first transition state in the aqueous cleavage of the Zn-O bond of Zn(OH)(H2O)2-OIn(OH)2(H2O) (a cluster model of an oxide of In, Ga, Zn or Sn, such as IGZO or ITO) by F⁻, 3 further explicit waters, etchant at 1 mol/L, a path on which the metal first binds the new group; at this point: Zn-F forms by B3LYP-D4/C-PCM => Zn–O distance to the leaving group 1.997 angstrom, magnitude of the imaginary vibrational frequency 100 1/cm, incipient Zn–F bond length 2.435 angstrom, angle between the forming bond and the leaving-group bond 82 °
reaction Al(CH2CHCH2)(N(CH3)2)2* → Al(CH2CHCH2)(N(CH3)2)* + N(CH3)2* on Al/Rh-terminated RhAl(110) by r²SCAN+rVV10//rev-vdW-DF2 (remark: the same calculation in rev-vdW-DF2 missed its lab check) => activation energy (E$_{a}$) relative to the adsorbed reactant state 0.91 eV, apparent activation energy relative to the gas-phase reactant -2.58 eV
loss of one H atom from adsorbed H$_{2}$O to the Mo(110) surface, leaving OH* and H*, at a bromine precoverage of 6.2 atoms per nm², 1.12 nm² cell by rev-vdW-DF2 => O-H bond length in the transition state (breaking bond) 1.21 angstrom, TS imaginary mode frequency with a frozen slab (absolute value) 1253 1/cm, net atomic Bader charges summed over the adsorbate in the transition state -0.36 e, change in forward activation energy on including zero-point energy -0.18 eV
HfO$_{2}$ on gallium-terminated (001) GaAs, Hf atom (bonded to 6 O at 1.98 to 2.16 Å; 1.9 Å into the amorphous HfO2 from the interface) in a stack by PBEsol ΔSCF on HSE06 geometries (remark: atoms' shifts narrowly missed their lab check; one small model of the interface; the frozen core made Hf's shifts 21% too large in test molecules) => E$_{B}$ − ⟨E$_{B}$⟩ for Hf 4f (average taken inside the amorphous HfO$_{2}$) -0.36 eV, initial-state ΔBE(Hf 4f) vs. mean line in the a-HfO$_{2}$ interior -0.27 eV, screening contribution to the Hf 4f binding energy shift relative to the average in the amorphous HfO$_{2}$ interior -0.09 eV
AlN(0001), with OH on three in four of the top Al atoms and H2O on the rest, band of the scissor of OH2 bonded to Al (the higher in wavenumber of 2 such; one mode per cell), 1.0 nm² cell by PBEsol (remark: the slab has an unscreened polarization field) => harmonic vibrational frequency 1518 1/cm
Si3N4 [P63/m], β-Si3N4-type structure, in shear on (11-20) along [0001], other stresses relaxed by r2SCAN => strain normal to the shear plane at 1.4% shear strain 0.0 %, strain normal to the shear plane at 3.5% shear strain 0.0 %, strain normal to the shear plane at 7% shear strain 0.0 %, strain normal to the shear plane at 10.5% shear strain 0.0 %, strain normal to the shear plane at 14% shear strain -0.1 %, strain normal to the shear plane at 17.5% shear strain -0.1 %
an interstitial O2 molecule in amorphous InGaZnO4 (cooled at 3 K/ps), at a site beside a void where it rests at charge 0 as a triplet O2 molecule, with O bonded to Zn at 2.25 Å, and O bonded to In at 2.52 Å by HSE06 (remark: a learned potential made the glass; not checked against measurements, and a related check on crystals missed; one site in one model) => E$_{CBM}$ - E(0/2-) 0.72 eV, E$_{CBM}$ - E(0/-) 0.98 eV, E$_{CBM}$ - E(-/2-) 0.45 eV
gaseous ozone (O3), O atom (bonded to O; one of 2 alike), isolated molecule by r²SCAN ΔSCF on r²SCAN+rVV10 geometries => E$_{B}$(O 1s) (E$_{vac}$ = 0, calibrated to one experimental line) 541.75 eV, O 1s binding energy shift relative to O bonded to 2 H in gas-phase H$_{2}$O 1.85 eV, initial-state component of the O 1s binding energy shift with respect to O coordinated by 2 H atoms in gaseous H$_{2}$O 3.17 eV, core-hole screening part of the O 1s CLS relative to O coordinated to 2 H in an isolated H$_{2}$O molecule -1.32 eV
the gas-phase reaction BiH → Bi + H by r²SCAN-D4//PBE0-D3(BJ) (remark: not checked against measurements; spin-orbit coupling is treated only roughly) => BDE_298 210.9 kJ mol⁻¹
Ca/Zr co-doped zinc-blende Al$_{0.75}$Sc$_{0.25}$N (4.17% Ca and 4.17% Zr, as fractions of cation sites), stress-free, one quasi-random Al32Sc12Zr2Ca2N48 cell by PBEsol (remark: not checked against measurements) => lattice constant a 4.552 angstrom
Si [Fd-3m], ordered alloy with B on 1 of 16 Si sites, neutral Si15B cell of symmetry F-43m, in tension along [111], other stresses relaxed by RPBE => true tensile stress σ at ε = 15% 18.4 GPa, true tensile stress σ at ε = 15.4% 18.4 GPa, true tensile stress σ at ε = 15.9% 18.5 GPa, true tensile stress σ at ε = 17.5% 18.1 GPa, true tensile stress σ at ε = 20% 15.4 GPa
thiophene adsorbed on bare CoSi2(111), ending in a Si-Co-Si trilayer, coverage 0.91 per nm², intact by rev-vdW-DF2 (remark: not checked against measurements) => E$_{ads}$ (negative for stable adsorption) -1.19 eV